Simulation summary

## La2Fe2Al2C in C2/m
r2SCAN results
formation energy: -0.19 eV per atom